Calculated properties

Calculations on InCr(BO$_{3}$)$_{2}$ (R$\bar{3}$, #148) with HSE yield an ε$_{inf}$ of 3.66, a refractive index n of 1.91, a birefringence of 0.115, an optical reflectivity at photon energies below E$_{g}$ of 0.098 and an electronic polarizability α$_{e}$ of 10.7 Å³ per formula unit.
With r²SCAN, we obtain for Sr2Ca(PO4)2 (R-3m) (remark: has imaginary modes) an ε$_{inf}$ of 2.98, a refractive index n of 1.73, a birefringence of 0.014, an optical reflectivity at photon energies below E$_{g}$ of 0.071, an electronic polarizability α$_{e}$ of 15.3 Å³ per formula unit and a highest polar LO phonon frequency of 1197 cm⁻¹.
Calculations on LaPS4 (I41/acd) with r2SCAN and r2SCAN+rVV10 yield an ε$_{inf}$ of 5.23, an ε$_{ionic}$ of 4.30, a refractive index n of 2.29, a birefringence of 0.083, an optical reflectivity at photon energies below E$_{g}$ of 0.153 and an electronic polarizability α$_{e}$ of 20.6 Å³ per formula unit.
With r²SCAN, we obtain for Mg$_{2}$ZnN$_{2}$ (I4/mmm, #139) an ε$_{inf}$ of 6.22, an ε$_{ionic}$ of 6.13, a refractive index n of 2.49, a birefringence of 0.332, an optical reflectivity at photon energies below E$_{g}$ of 0.183 and an electronic polarizability α$_{e}$ of 9.00 Å³ per formula unit.